SnWSe4 in P2/m was studied in rVV10, where its density of states within about 0.4 eV of the Fermi energy equals 0.472 states/eV per atom.
Within r²SCAN, Bi substituting for Sb in Y2Pt9Sb in P4/mmm (1 in 4) is found to have a density of states within about 0.4 eV of the Fermi energy of 0.477 states/eV per atom.
O-site Br in Fe2O3 in R-3c (1 out of 24) was studied in r²SCAN (remark: doubtful), where its density of states within about 0.4 eV of the Fermi energy equals 0.270 states/eV per atom, its spin polarisation in the vicinity of the Fermi level equals -89.34 % and its highest spin magnetic moment among all atomic sites equals 3.962 μ_B.
Within HSE, a neutral Hf-on-Ti antisite (site 2 of 2) in HfTi4MoN6 in C2/m (supercell of 36 atoms) is found to have a density of states within about 0.4 eV of the Fermi energy of 0.279 states/eV per atom.
Within HISS, In-site Ge in TiAl3-type Pd3In (1 out of 8) is found to have a density of states within about 0.4 eV of the Fermi energy of 0.249 states/eV per atom.
Within HSE, a neutral Sn-on-Ge antisite in ordered Sn0.4375Ge0.125Si0.4375 in P2 (supercell of 32 atoms) is found to have a density of states within about 0.4 eV of the Fermi energy of 0.012 states/eV per atom.
Nb5Ga2Sb in I4/mcm was studied in SOGGA, where its density of states within about 0.4 eV of the Fermi energy equals 0.376 states/eV per atom.
Within SOGGA, Co-site Bi in Co2C in Pnnm (1 out of 16) is found to have a density of states within about 0.4 eV of the Fermi energy of 0.934 states/eV per atom.